Relaxed structures from a DFT study of Te on C's site in B4C (Cm)

They can include metastable forms and reference structures, such as a clean host or a free molecule. Learned potentials proposed many of the starting structures, and made any amorphous part.

A periodic cell (B96C23Te, charge -4, net moment 2 μB), relaxed in HSE06 with forces of up to 0.19 eV/Å left:
120
Lattice="-4.8622 0 8.8409 -8.7521 -5.594 -0.0004 8.7521 -5.594 0.0004" pbc="T T T"
B 4.367 -8.376 0.02
B 0.031 -5.593 0.001
B 4.369 -2.822 0.02
B 0.907 -9.718 0.413
B 0.911 -1.469 0.415
B -3.5 -6.958 0.525
B 0.93 -7.049 0.488
B 5.262 -6.974 0.517
B -3.494 -4.233 0.525
B 5.263 -4.222 0.517
B 0.925 -4.137 0.495
B -0.53 -10.254 1.269
B -1.99 -9.277 1.315
B -1.981 -7.482 1.336
B -6.365 -6.502 1.286
B 2.405 -6.498 1.345
B -6.359 -4.699 1.283
B 2.404 -4.696 1.345
B -1.979 -3.71 1.344
B -1.99 -1.916 1.311
B -0.535 -0.932 1.267
B -4.941 -7.485 1.417
B 3.807 -7.497 1.429
B -0.53 -6.501 1.419
B -0.53 -4.684 1.423
B -4.938 -3.712 1.422
B 3.808 -3.691 1.434
B 0.957 -9.753 2.178
B 5.292 -6.978 2.238
B 5.292 -4.209 2.238
B 0.961 -1.448 2.18
B -3.43 -6.967 2.267
B 0.973 -7.018 2.265
B -3.426 -4.223 2.269
B 0.971 -4.168 2.275
B -8.691 -5.604 2.6
B -6.944 -5.596 2.715
B -2.547 -8.37 2.784
B 1.904 -5.595 2.802
B -2.542 -2.817 2.786
B -4.347 -8.385 2.901
B 0.061 -5.595 2.904
C 5.337 -5.59 2.947
B -4.349 -2.8 2.9
C 1.067 -8.419 3.075
C -3.317 -5.597 3.111
C 1.063 -2.772 3.079
B -4.675 -5.578 3.56
B -0.239 -8.382 3.678
B -0.218 -2.79 3.768
Te -10.344 -5.596 3.912
C -6.03 -5.593 4.032
C -1.608 -8.262 4.072
C 2.84 -5.599 4.099
C -1.615 -2.932 4.073
B 4.397 -5.596 4.167
B -6.801 -8.381 4.4
C -5.07 -8.359 4.402
B -2.456 -5.596 4.446
C -0.703 -5.599 4.402
B -6.807 -2.812 4.409
C -5.082 -2.822 4.399
B 2.779 -6.954 4.938
B -5.952 -6.938 4.928
B -5.955 -4.253 4.932
B 2.787 -4.234 4.931
B -1.552 -6.971 4.954
B -1.561 -4.217 4.953
B -1.54 -9.503 5.087
B -1.54 -1.694 5.084
B 5.118 -5.605 5.674
B -4.471 -9.189 5.799
B 1.357 -7.509 5.844
B -4.472 -7.426 5.774
B -8.719 -6.468 5.774
B -0.049 -6.496 5.767
B -8.723 -4.726 5.775
B -0.054 -4.689 5.754
B -4.478 -3.779 5.775
B 1.355 -3.673 5.832
B -4.465 -2.012 5.796
B -7.369 -7.461 5.863
B -3.001 -6.504 5.89
B -3.008 -4.7 5.884
B -7.379 -3.725 5.864
B -2.92 -9.741 6.197
B -2.924 -1.453 6.206
B -10.017 -7.125 6.729
B -1.475 -7.022 6.721
B 2.87 -7.002 6.678
B -5.898 -6.946 6.696
B -5.904 -4.245 6.695
B -1.476 -4.171 6.717
B 2.871 -4.191 6.676
B -10.014 -4.068 6.726
B -5.044 -8.336 7.242
B -11.232 -5.591 7.224
B -9.351 -5.596 7.202
B -0.595 -5.596 7.209
B -5.046 -2.855 7.245
B -6.8 -8.388 7.324
B -2.385 -5.593 7.343
B -6.801 -2.81 7.329
B -2.762 -8.676 7.53
C -5.746 -5.596 7.544
C 3.026 -5.594 7.453
B -2.757 -2.508 7.543
C -1.282 -8.354 7.559
C -1.279 -2.838 7.56
B -7.115 -5.604 7.943
B 1.701 -5.612 7.99
C -3.977 -8.36 8.417
C -3.978 -2.829 8.42
C -8.427 -5.598 8.526
C 0.358 -5.597 8.503
B 3.938 -5.597 8.732
C -7.513 -8.378 8.819
C -11.861 -5.583 8.75
C -3.105 -5.594 8.822
C -7.518 -2.817 8.82

A periodic cell (B96C23Te, charge -4), relaxed in HSE06 with forces of up to 0.11 eV/Å left:
120
Lattice="-4.8622 0 8.8409 -8.7521 -5.594 -0.0004 8.7521 -5.594 0.0004" pbc="T T T"
B 4.366 -8.377 0.017
B 4.363 -2.818 0.02
B 0.912 -9.722 0.417
B 0.913 -1.472 0.421
B 0.924 -7.054 0.483
B -3.497 -6.961 0.534
B 5.261 -6.975 0.515
B -3.496 -4.232 0.534
B 5.258 -4.222 0.513
B 0.919 -4.138 0.487
B -0.524 -10.263 1.276
B -1.99 -9.284 1.315
B -1.981 -7.488 1.34
B -6.356 -6.5 1.292
B 2.401 -6.499 1.339
B -6.355 -4.698 1.286
B 2.401 -4.698 1.335
B -1.984 -3.709 1.34
B -1.988 -1.914 1.315
B -0.526 -0.929 1.28
B -4.939 -7.488 1.424
B 3.808 -7.496 1.431
B -0.534 -6.503 1.42
B -0.535 -4.685 1.416
B -4.939 -3.707 1.422
B 3.806 -3.693 1.434
B 0.965 -9.751 2.176
B 5.296 -6.977 2.232
B 5.287 -4.217 2.232
B 0.965 -1.445 2.179
B -3.429 -6.974 2.275
B 0.973 -7.019 2.259
B -3.429 -4.218 2.275
B 0.969 -4.171 2.262
B -8.679 -5.598 2.616
B -6.937 -5.596 2.719
B -2.543 -8.38 2.788
B 1.903 -5.594 2.794
B -2.543 -2.811 2.784
B -4.343 -8.4 2.91
B 0.064 -5.594 2.898
C 5.328 -5.598 2.939
B -4.353 -2.792 2.903
C 1.063 -8.414 3.07
C -3.312 -5.596 3.112
C 1.061 -2.777 3.074
B -4.664 -5.593 3.582
B -0.238 -8.415 3.693
B -0.233 -2.788 3.709
Te -10.352 -5.595 3.925
C -6.021 -5.595 4.039
C -1.608 -8.266 4.076
C 2.823 -5.588 4.099
B 4.389 -5.59 4.147
C -1.612 -2.922 4.075
C -5.057 -8.393 4.416
B 1.937 -8.398 4.41
B -2.45 -5.594 4.443
C -0.695 -5.593 4.401
C -5.076 -2.79 4.402
B 1.936 -2.793 4.411
B -5.95 -6.944 4.934
B 2.75 -6.942 4.941
B -5.941 -4.246 4.933
B 2.745 -4.234 4.932
B -1.556 -6.973 4.952
B -1.561 -4.211 4.955
B -1.528 -9.505 5.094
B -1.563 -1.685 5.093
B 5.087 -5.581 5.662
B -4.473 -9.245 5.815
B 1.351 -7.512 5.839
B -4.472 -7.449 5.758
B -8.697 -6.452 5.789
B -0.058 -6.492 5.756
B -8.695 -4.735 5.779
B -0.058 -4.694 5.757
B -4.477 -3.751 5.774
B -4.476 -1.95 5.803
B -7.368 -7.467 5.859
B -3.006 -6.499 5.885
B -3.008 -4.693 5.886
B -7.369 -3.722 5.862
B 1.35 -3.673 5.851
B -2.901 -9.755 6.205
B -2.908 -1.429 6.209
B -9.994 -7.112 6.721
B -5.876 -6.957 6.689
B -1.477 -7.023 6.715
B 2.848 -6.995 6.684
B -5.888 -4.238 6.688
B -1.477 -4.163 6.716
B 2.867 -4.208 6.671
B -10.004 -4.075 6.726
B -5.039 -8.346 7.238
B -11.198 -5.601 7.228
B -9.317 -5.595 7.21
B -0.609 -5.594 7.205
B -5.042 -2.848 7.239
B -6.799 -8.381 7.327
B -2.397 -5.593 7.337
B -6.797 -2.814 7.333
B -2.762 -8.68 7.522
C -5.742 -5.597 7.524
C 3.009 -5.601 7.477
B -2.766 -2.494 7.536
C -1.279 -8.353 7.552
C -1.283 -2.827 7.555
B -7.114 -5.599 7.924
B 1.676 -5.618 7.982
C -3.972 -8.369 8.417
C -3.981 -2.826 8.42
C -8.41 -5.597 8.544
C 0.337 -5.597 8.496
B -4.809 -0.006 8.737
C -7.513 -8.377 8.821
C -11.851 -5.595 8.756
B -4.842 -5.597 8.836
C -3.115 -5.596 8.813
C -7.516 -2.815 8.822

A periodic cell (B96C23Te, charge +2), relaxed in DD-RSH-CAM with forces of up to 0.25 eV/Å left:
120
Lattice="-4.8622 0 8.8409 -8.7521 -5.594 -0.0004 8.7521 -5.594 0.0004" pbc="T T T"
B -4.346 -8.409 0.011
B -0.003 -5.597 0.004
B -4.345 -2.786 0.01
B 0.929 -9.734 0.418
B 0.93 -1.459 0.417
B -3.484 -6.967 0.541
B 0.862 -7.029 0.53
B 5.266 -6.945 0.532
B -3.483 -4.225 0.54
B 0.862 -4.163 0.53
B 5.266 -4.248 0.531
B -6.301 -6.509 1.246
B -6.3 -4.688 1.243
B -0.525 -10.244 1.27
B -1.979 -9.293 1.338
B -1.978 -1.905 1.333
B -0.526 -0.947 1.272
B -4.913 -7.497 1.412
B -1.988 -7.495 1.353
B 3.817 -7.477 1.436
B -0.577 -6.501 1.441
B 2.377 -6.5 1.355
B -0.576 -4.688 1.439
B 2.378 -4.697 1.353
B -4.914 -3.693 1.413
B -1.989 -3.702 1.355
B 3.816 -3.711 1.439
B 1.045 -9.722 2.134
B 1.045 -1.47 2.134
B -3.43 -6.97 2.282
B 0.932 -7.021 2.28
B 5.333 -6.972 2.28
B -3.429 -4.223 2.281
B 0.933 -4.17 2.28
B 5.331 -4.22 2.28
B -8.506 -5.597 2.428
B -6.816 -5.596 2.655
B -2.555 -8.385 2.797
B 1.802 -5.595 2.802
B -2.556 -2.807 2.796
B -4.356 -8.391 2.907
B 0.009 -5.595 2.922
B -4.356 -2.801 2.906
C 1.055 -8.435 3.078
C -3.311 -5.596 3.106
C 5.397 -5.597 3.095
C 1.055 -2.757 3.08
B 4.037 -5.597 3.527
B -0.293 -8.316 3.553
B -4.654 -5.596 3.594
B -0.294 -2.875 3.553
C -1.63 -8.336 4.105
C -6.019 -5.596 4.056
C 2.731 -5.595 4.096
C -1.631 -2.856 4.103
Te -9.233 -5.596 4.254
C -5.099 -8.388 4.389
B 1.921 -8.4 4.418
B -2.453 -5.598 4.432
C -0.714 -5.596 4.413
C -5.099 -2.804 4.388
B 1.921 -2.794 4.419
B 6.104 -5.599 4.486
B -5.959 -6.955 4.941
B 2.797 -6.962 4.937
B -5.959 -4.239 4.94
B 2.797 -4.231 4.937
B -1.57 -6.994 4.963
B -1.571 -4.199 4.962
B -1.724 -9.579 5.058
B -1.724 -1.611 5.053
B -4.467 -9.278 5.769
B -4.444 -7.486 5.754
B -0.06 -6.493 5.78
B -0.059 -4.704 5.777
B -4.445 -3.713 5.756
B -4.466 -1.92 5.766
B -3.071 -10.271 5.909
B -7.352 -7.531 5.917
B 1.366 -7.472 5.856
B -3.017 -6.5 5.871
B -3.016 -4.69 5.868
B -7.354 -3.657 5.918
B 1.365 -3.717 5.859
B -3.071 -0.92 5.91
B -8.777 -6.658 6.046
B -8.777 -4.534 6.044
B -5.861 -6.965 6.702
B -1.489 -7.009 6.709
B 2.88 -6.972 6.68
B -5.862 -4.227 6.701
B -1.489 -4.182 6.709
B 2.879 -4.22 6.68
B -1.54 -9.736 6.771
B -1.54 -1.456 6.768
B -4.993 -8.383 7.202
B -0.612 -5.595 7.231
B -4.993 -2.809 7.202
B -6.764 -8.411 7.349
B -11.17 -5.596 7.341
B -9.383 -5.594 7.304
B -2.415 -5.596 7.347
B -6.764 -2.781 7.349
C -5.738 -5.596 7.528
C 3.031 -5.597 7.463
C -1.345 -8.362 7.56
C -1.344 -2.829 7.558
B -2.69 -8.312 8.011
B -7.071 -5.596 8.039
B 1.691 -5.595 7.967
B -2.69 -2.879 8.006
C -4.039 -8.356 8.464
C 0.357 -5.596 8.503
C -4.038 -2.836 8.462
C -8.413 -5.595 8.552
B 3.931 -5.598 8.733
C -7.492 -8.4 8.827
C -11.856 -5.596 8.759
C -3.14 -5.596 8.833
C -7.492 -2.792 8.827

A periodic cell (B96C23Te, charge +1, net moment 1 μB), relaxed in DD-RSH-CAM with forces of up to 0.30 eV/Å left:
120
Lattice="-4.8622 0 8.8409 -8.7521 -5.594 -0.0004 8.7521 -5.594 0.0004" pbc="T T T"
B -4.342 -8.411 0.014
B -0.001 -5.594 0.003
B -4.334 -2.785 0.011
B 0.944 -9.718 0.402
B 0.935 -1.443 0.414
B -3.476 -6.965 0.541
B 0.872 -7.024 0.521
B 5.278 -6.945 0.537
B -3.471 -4.22 0.547
B 0.865 -4.158 0.531
B 5.268 -4.249 0.534
B -6.293 -6.495 1.234
B -6.288 -4.67 1.233
B -0.512 -10.218 1.256
B -1.975 -9.29 1.334
B 2.382 -6.494 1.349
B -1.96 -1.897 1.348
B -0.504 -0.92 1.275
B -4.907 -7.492 1.408
B -1.981 -7.496 1.355
B 3.824 -7.474 1.434
B -0.569 -6.5 1.437
B -0.567 -4.688 1.44
B 2.377 -4.691 1.351
B -4.903 -3.685 1.414
B -1.975 -3.698 1.367
B 3.821 -3.71 1.441
B 1.066 -9.693 2.117
B 1.065 -1.45 2.12
B -3.423 -6.973 2.283
B 0.938 -7.01 2.274
B 5.338 -6.97 2.286
B -3.419 -4.219 2.286
B 0.933 -4.154 2.282
B 5.336 -4.224 2.285
B -8.484 -5.534 2.414
B -6.808 -5.579 2.645
B -2.548 -8.394 2.802
B 1.804 -5.586 2.795
B -2.543 -2.804 2.814
B -4.354 -8.391 2.905
B 0.014 -5.586 2.916
B -4.351 -2.797 2.907
C 1.066 -8.416 3.069
C -3.309 -5.599 3.107
C 5.398 -5.599 3.106
C 1.026 -2.756 3.057
B 4.04 -5.599 3.54
B -0.28 -8.368 3.561
B -4.651 -5.599 3.595
B -0.322 -2.562 3.613
C -1.616 -8.374 4.105
C -6.016 -5.594 4.052
C 2.729 -5.597 4.096
Te -9.232 -5.797 4.211
C -1.665 -2.867 4.155
C -5.109 -8.385 4.383
B 1.921 -8.401 4.414
B -2.449 -5.613 4.435
C -0.712 -5.601 4.408
C -5.099 -2.803 4.391
B 1.896 -2.79 4.403
B 6.129 -5.628 4.5
B -5.973 -6.957 4.937
B 2.787 -6.964 4.94
B -5.963 -4.24 4.938
B 2.789 -4.225 4.929
B -1.565 -7.019 4.957
B -1.573 -4.212 4.959
B -1.665 -9.638 5.057
B -1.886 -1.672 5.126
B -4.452 -7.488 5.746
B -4.465 -9.277 5.757
B -0.063 -6.501 5.775
B -0.062 -4.712 5.774
B -4.449 -3.718 5.76
B -4.486 -1.919 5.781
B -3.051 -10.248 5.897
B -7.368 -7.54 5.929
B 1.355 -7.484 5.854
B -3.017 -6.516 5.869
B -3.016 -4.707 5.871
B -7.376 -3.678 5.902
B 1.36 -3.722 5.855
B -8.813 -4.57 5.969
B -3.112 -0.909 5.962
B -8.795 -6.666 6.101
B -5.865 -6.969 6.697
B -1.487 -7.022 6.705
B 2.861 -6.98 6.684
B -5.873 -4.232 6.696
B -1.49 -4.194 6.709
B 2.881 -4.223 6.671
B -1.539 -9.748 6.765
B -1.573 -1.457 6.797
B -4.992 -8.385 7.193
B -0.612 -5.605 7.228
B -5.007 -2.814 7.204
B -6.761 -8.418 7.347
B -11.177 -5.584 7.348
B -9.377 -5.592 7.302
B -2.415 -5.607 7.345
B -6.778 -2.792 7.345
C -5.74 -5.601 7.525
C 3.031 -5.598 7.459
C -1.324 -8.374 7.556
C -1.352 -2.847 7.574
B -2.675 -8.318 7.986
B -7.073 -5.594 8.033
B 1.692 -5.593 7.966
B -2.697 -2.872 8.017
C -4.024 -8.343 8.443
C 0.36 -5.598 8.503
C -4.048 -2.827 8.461
C -8.409 -5.588 8.558
B 3.937 -5.585 8.728
C -7.489 -8.4 8.827
C -11.85 -5.572 8.756
C -3.135 -5.595 8.828
C -7.483 -2.793 8.835

A periodic cell (B96C23Te), relaxed in DD-RSH-CAM with forces of up to 0.18 eV/Å left:
120
Lattice="-4.8622 0 8.8409 -8.7521 -5.594 -0.0004 8.7521 -5.594 0.0004" pbc="T T T"
B -4.355 -8.402 0.004
B 0.909 -9.738 0.439
B 0.911 -1.449 0.447
B -3.488 -6.952 0.534
B 0.855 -7.028 0.517
B 5.259 -6.956 0.518
B -3.486 -4.248 0.533
B 0.846 -4.176 0.524
B 5.254 -4.241 0.525
B -0.541 -10.252 1.315
B -1.997 -9.29 1.345
B -2.005 -7.494 1.342
B -6.322 -6.502 1.261
B 2.367 -6.502 1.348
B -6.32 -4.686 1.256
B 2.366 -4.704 1.347
B -1.99 -1.908 1.337
B -0.544 -0.939 1.317
B -4.929 -7.492 1.403
B 3.807 -7.482 1.413
B -0.592 -6.507 1.435
B -0.589 -4.694 1.437
B -4.923 -3.692 1.403
B -1.997 -3.705 1.358
B 3.799 -3.708 1.428
B 1.018 -9.734 2.155
B 1.023 -1.459 2.167
B -3.449 -6.966 2.27
B 0.921 -7.026 2.277
B 5.315 -6.968 2.264
B -3.439 -4.214 2.276
B 0.927 -4.176 2.275
B 5.309 -4.217 2.266
B -8.552 -5.607 2.526
B -6.838 -5.593 2.674
B -2.587 -8.369 2.778
B 1.803 -5.601 2.799
B -2.563 -2.794 2.796
B -4.38 -8.394 2.894
B 0.007 -5.596 2.912
B -4.366 -2.791 2.892
C 1.021 -8.436 3.101
C -3.316 -5.589 3.102
C 5.381 -5.593 3.052
C 1.044 -2.773 3.084
B -0.342 -8.327 3.575
B -4.656 -5.601 3.589
B 4.07 -5.608 3.607
B -0.304 -2.799 3.573
C -1.694 -8.302 4.085
C -6.013 -5.596 4.065
C 2.725 -5.601 4.101
C -1.636 -2.808 4.109
C -5.116 -8.392 4.387
B 1.913 -8.405 4.431
B -2.45 -5.575 4.425
C -0.714 -5.586 4.404
Te -9.168 -5.379 4.421
C -5.103 -2.793 4.379
B 1.905 -2.803 4.428
B 6.051 -5.574 4.473
B -5.969 -6.962 4.948
B -1.587 -6.98 4.949
B 2.786 -6.964 4.943
B -5.915 -4.228 4.95
B 2.782 -4.24 4.944
B -1.875 -9.582 5.003
B -1.562 -4.17 4.955
B -1.701 -1.507 5.021
B -4.451 -7.488 5.748
B -4.458 -1.902 5.75
B -4.489 -9.281 5.765
B -0.069 -6.502 5.775
B -0.06 -4.709 5.772
B -4.401 -3.68 5.75
B -3.141 -10.3 5.878
B -7.364 -7.566 5.934
B 1.363 -7.491 5.867
B -3.024 -6.488 5.862
B -3 -4.674 5.858
B 1.367 -3.734 5.868
B -3.105 -0.89 5.87
B -7.28 -3.676 5.958
B -8.754 -6.664 6.12
B -8.322 -4.909 6.377
B -5.853 -6.951 6.702
B -1.499 -7.015 6.698
B 2.885 -6.972 6.688
B -10.164 -4.166 6.669
B -5.756 -4.223 6.702
B -1.488 -4.184 6.703
B 2.874 -4.222 6.691
B -1.548 -1.453 6.757
B -4.991 -8.381 7.203
B -0.622 -5.601 7.223
B -4.95 -2.792 7.196
B -11.222 -5.582 7.319
B -2.426 -5.599 7.34
B -6.762 -8.411 7.356
B -9.508 -5.635 7.404
B -6.722 -2.782 7.358
C -1.324 -8.391 7.509
C -5.771 -5.582 7.514
C 3.026 -5.598 7.481
C -1.351 -2.839 7.547
B -7.271 -5.511 7.597
B -2.671 -8.391 7.965
B 1.682 -5.595 7.969
B -2.687 -2.848 8.01
C -4.017 -8.368 8.46
C 0.347 -5.596 8.496
C -4.029 -2.823 8.484
C -8.436 -5.609 8.579
C -7.498 -8.391 8.828
C -11.883 -5.592 8.766
B -4.932 -5.606 8.833
C -3.163 -5.6 8.824
B 3.909 -5.597 8.768
B -9.211 -2.799 8.829
C -7.482 -2.807 8.827

A periodic cell (B96C23Te, charge -1, net moment 1 μB), relaxed in DD-RSH-CAM with forces of up to 0.23 eV/Å left:
120
Lattice="-4.8622 0 8.8409 -8.7521 -5.594 -0.0004 8.7521 -5.594 0.0004" pbc="T T T"
B -4.343 -8.405 0.011
B 0.916 -9.745 0.439
B 0.922 -1.456 0.439
B 0.866 -7.023 0.51
B 5.267 -6.958 0.516
B -3.481 -4.257 0.531
B 0.857 -4.174 0.513
B 5.266 -4.242 0.532
B -3.477 -6.962 0.553
B -0.526 -10.264 1.319
B -6.314 -6.513 1.263
B 2.374 -6.494 1.336
B -6.314 -4.694 1.252
B 2.375 -4.699 1.338
B -1.982 -1.911 1.33
B -0.531 -0.95 1.308
B -1.981 -9.295 1.353
B -4.917 -7.502 1.414
B -1.986 -7.5 1.354
B 3.815 -7.479 1.41
B -0.577 -6.506 1.433
B -0.578 -4.693 1.431
B -4.916 -3.693 1.4
B -1.989 -3.706 1.354
B 3.812 -3.712 1.432
B 1.034 -9.734 2.151
B 1.031 -1.469 2.159
B -3.434 -6.976 2.283
B 0.939 -7.027 2.265
B 5.326 -6.967 2.264
B -3.429 -4.213 2.273
B 0.934 -4.178 2.269
B 5.325 -4.222 2.274
B -8.551 -5.64 2.53
B -6.839 -5.598 2.671
B -2.558 -8.374 2.798
B 1.816 -5.6 2.786
B -2.553 -2.792 2.795
B -4.363 -8.401 2.902
B 0.019 -5.603 2.901
B -4.356 -2.79 2.887
C 1.028 -8.401 3.063
C -3.31 -5.588 3.102
C 5.402 -5.599 3.064
C 1.051 -2.78 3.079
B -4.65 -5.602 3.587
B 4.096 -5.603 3.631
B -0.293 -2.767 3.584
B -0.29 -8.605 3.71
C -1.693 -8.309 4.12
C -6.007 -5.598 4.06
C 2.738 -5.595 4.093
C -1.628 -2.793 4.107
C -5.111 -8.394 4.39
B 1.917 -8.4 4.401
B -2.442 -5.571 4.425
C -0.706 -5.589 4.396
Te -9.142 -5.216 4.405
C -5.095 -2.792 4.372
B 1.91 -2.802 4.422
B 6.107 -5.576 4.481
B -5.969 -6.961 4.946
B -1.58 -6.982 4.939
B 2.792 -6.962 4.933
B -5.915 -4.223 4.941
B -1.553 -4.162 4.949
B 2.776 -4.239 4.944
B -1.657 -1.486 5.032
B -1.987 -9.549 5.064
B -4.4 -3.68 5.745
B -4.45 -1.904 5.743
B -4.502 -9.287 5.773
B -4.453 -7.485 5.75
B -0.065 -6.497 5.766
B -0.059 -4.705 5.767
B -3.181 -10.33 5.897
B -7.38 -7.551 5.919
B 1.368 -7.485 5.853
B -3.017 -6.482 5.859
B -2.993 -4.667 5.855
B -7.28 -3.669 5.947
B 1.361 -3.725 5.864
B -3.085 -0.914 5.875
B -8.797 -6.658 6.03
B -8.337 -4.886 6.391
B -1.492 -7.011 6.693
B 2.89 -6.968 6.678
B -5.864 -6.944 6.699
B -10.156 -4.17 6.677
B -5.756 -4.219 6.693
B -1.482 -4.178 6.7
B 2.86 -4.215 6.692
B -1.552 -1.452 6.76
B -4.998 -8.377 7.203
B -0.617 -5.597 7.218
B -4.947 -2.79 7.188
B -11.216 -5.598 7.326
B -2.42 -5.593 7.333
B -6.717 -2.778 7.346
B -6.771 -8.401 7.353
B -9.489 -5.643 7.403
C -1.321 -8.386 7.514
C -5.785 -5.573 7.51
C 3.029 -5.596 7.478
B -7.294 -5.496 7.602
C -1.333 -2.838 7.551
B -2.67 -8.396 7.963
B 1.687 -5.594 7.97
B -2.675 -2.832 7.996
C -4.016 -8.371 8.455
C 0.353 -5.596 8.494
C -4.019 -2.824 8.469
C -8.437 -5.633 8.598
C -7.49 -8.391 8.836
C -11.873 -5.604 8.766
B -4.933 -5.604 8.827
C -3.155 -5.593 8.813
B 3.918 -5.601 8.765
B -9.205 -2.8 8.829
C -7.476 -2.811 8.82

A periodic cell (B96C23Te, charge -2), relaxed in DD-RSH-CAM with forces of up to 0.25 eV/Å left:
120
Lattice="-4.8622 0 8.8409 -8.7521 -5.594 -0.0004 8.7521 -5.594 0.0004" pbc="T T T"
B 4.376 -8.376 0.021
B 0.034 -5.597 0.001
B 4.375 -2.819 0.026
B 0.904 -9.718 0.414
B 0.904 -1.477 0.414
B 0.931 -7.051 0.492
B -3.499 -6.955 0.531
B 5.268 -6.97 0.515
B -3.497 -4.236 0.527
B 5.264 -4.223 0.517
B 0.929 -4.143 0.493
B -0.536 -10.253 1.266
B -1.991 -9.276 1.317
B -1.979 -7.479 1.342
B -6.36 -6.502 1.282
B 2.413 -6.497 1.345
B -6.359 -4.696 1.277
B 2.415 -4.698 1.342
B -1.979 -3.716 1.342
B -1.988 -1.922 1.314
B -0.536 -0.937 1.268
B -4.94 -7.482 1.421
B 3.813 -7.493 1.43
B -0.528 -6.501 1.426
B -0.527 -4.687 1.424
B -4.939 -3.708 1.422
B 3.811 -3.692 1.435
B 0.963 -9.746 2.17
B 5.301 -6.98 2.237
B 5.296 -4.207 2.236
B 0.964 -1.446 2.169
B -3.427 -6.963 2.273
B 0.984 -7.015 2.266
B -3.425 -4.227 2.27
B 0.986 -4.175 2.268
B -8.673 -5.597 2.587
B -6.936 -5.596 2.712
B -2.547 -8.368 2.789
B 1.924 -5.594 2.808
B -2.544 -2.821 2.787
B -4.349 -8.385 2.904
B 0.071 -5.595 2.912
C 5.365 -5.59 2.937
B -4.348 -2.805 2.902
C 1.073 -8.42 3.069
C -3.311 -5.594 3.115
C 1.074 -2.772 3.07
B -0.251 -8.333 3.608
B -4.67 -5.595 3.562
B -0.248 -2.855 3.61
Te -10.301 -5.589 3.894
C -6.03 -5.595 4.027
C -1.603 -8.27 4.08
C 2.878 -5.595 4.101
B 4.429 -5.6 4.149
C -1.6 -2.918 4.077
B -6.811 -8.374 4.407
C -5.087 -8.357 4.399
B -2.444 -5.595 4.441
C -0.691 -5.594 4.406
B -6.812 -2.819 4.407
C -5.087 -2.832 4.397
B 2.798 -6.958 4.939
B -5.965 -6.927 4.933
B -5.966 -4.265 4.932
B 2.803 -4.231 4.939
B -1.553 -6.974 4.958
B -1.554 -4.214 4.958
B -1.59 -9.5 5.095
B -1.602 -1.688 5.091
B 5.224 -5.615 5.634
B -4.482 -9.132 5.8
B 1.362 -7.503 5.84
B -4.484 -7.396 5.78
B -8.761 -6.465 5.791
B -0.05 -6.494 5.767
B -8.763 -4.726 5.789
B -0.048 -4.699 5.764
B -4.486 -3.799 5.782
B 1.363 -3.684 5.842
B -4.481 -2.061 5.797
B -7.396 -7.466 5.864
B -3.002 -6.488 5.888
B -3.001 -4.696 5.886
B -7.398 -3.72 5.865
B -2.951 -9.737 6.192
B -2.948 -1.472 6.204
B -5.877 -9.773 6.676
B -10.036 -7.139 6.74
B -1.473 -7.019 6.72
B -5.919 -6.933 6.7
B -5.921 -4.255 6.698
B -1.471 -4.167 6.722
B -10.047 -4.056 6.741
B -5.877 -1.415 6.676
B -11.237 -5.604 7.249
B -9.364 -5.597 7.215
B -0.596 -5.594 7.22
B -6.807 -8.373 7.331
B -5.052 -8.323 7.251
B -2.387 -5.594 7.347
B -5.053 -2.865 7.252
B -6.808 -2.816 7.33
C 3.042 -5.594 7.439
B -2.749 -8.673 7.568
C -1.285 -8.346 7.568
C -5.756 -5.593 7.554
C -1.278 -2.84 7.572
B -2.747 -2.523 7.569
B -7.109 -5.598 7.999
B 1.707 -5.594 7.958
C -3.977 -8.358 8.417
C -3.979 -2.837 8.419
C -8.439 -5.598 8.528
C 0.375 -5.595 8.499
B 3.933 -5.598 8.732
C -7.514 -8.376 8.821
C -11.869 -5.596 8.751
C -3.103 -5.596 8.819
C -7.517 -2.813 8.817
